Cd2SrAs2 [P-3m1, #164] was studied in HSE06, where its calculated band gap equals 0.87 eV. K2LiFeF6 [P-3m1] was studied in HSEsol, where its calculated band gap equals 4.86 eV. Within vdW-DF, Sn5MgO6 [Cm, #8] is found to have a calculated band gap of 0.90 eV. Within HSE06@PBE, ordered Cd0.5Zn0.5S [P-4m2, #115] is found to have a calculated band gap of 2.42 eV.